| Formula | Method | Remark | Result |
|---|---|---|---|
| pseudomorphic Rh overlayer on W(110) | RPBE | the same calculation in r2SCAN+rVV10 missed its lab check on wetting | film growth energy per atom for ML 1 with unstrained bulk metal as the reference (negative sign = wetting) -0.86 eV; energy per atom to add ML 2, referenced to strain-free bulk metal 0.47 eV; energy per atom to add ML 3, referenced to strain-free bulk metal 0.18 eV; difference in surface energy between the 1 ML-covered and clean substrate, film atoms referenced to the bulk metal -1.91 J/m2; E_b(1 ML) = (E_slab + N E_atom − E_ML/slab)/N 5.85 eV; first-monolayer subsurface energy relative to the surface overlayer, per atom (negative if burial is favoured) 0.97 eV |
| pseudomorphic Ti overlayer on Os(0001) | RPBE | the same calculation in r2SCAN+rVV10 missed its lab check on wetting | film growth energy per atom for ML 1 with unstrained bulk metal as the reference (negative sign = wetting) -0.37 eV; energy per atom to add ML 2, referenced to strain-free bulk metal 0.09 eV; energy per atom to add ML 3, referenced to strain-free bulk metal 0.16 eV; difference in surface energy between the 1 ML-covered and clean substrate, film atoms referenced to the bulk metal -0.90 J/m2; E_b(1 ML) = (E_slab + N E_atom − E_ML/slab)/N 5.18 eV; first-monolayer subsurface energy relative to the surface overlayer, per atom (negative if burial is favoured) -0.28 eV |
| pseudomorphic Al overlayer on Pt(110) | r2SCAN+rVV10 | this method missed its lab check on wetting; the program warned about an electronic state; the slab's magnetism may be an artefact; includes a change of the substrate itself | film growth energy per atom for ML 1 with unstrained bulk metal as the reference (negative sign = wetting) -2.61 eV; energy per atom to add ML 2, referenced to strain-free bulk metal 0.09 eV; difference in surface energy between the 1 ML-covered and clean substrate, film atoms referenced to the bulk metal -3.84 J/m2; E_b(1 ML) = (E_slab + N E_atom − E_ML/slab)/N 6.35 eV; first-monolayer subsurface energy relative to the surface overlayer, per atom (negative if burial is favoured) 0.14 eV |
| pseudomorphic Pt on Ti(0001) | rev-vdW-DF2 | the same calculation in r2SCAN+rVV10 missed its lab check on wetting; the slab's magnetism may be an artefact | film growth energy per atom for ML 1 with unstrained bulk metal as the reference (negative sign = wetting) -1.45 eV; energy per atom to add ML 2, referenced to strain-free bulk metal 0.36 eV; energy per atom to add ML 3, referenced to strain-free bulk metal 0.26 eV; difference in surface energy between the 1 ML-covered and clean substrate, film atoms referenced to the bulk metal -3.16 J/m2; first-monolayer subsurface energy relative to the surface overlayer, per atom (negative if burial is favoured) 0.36 eV |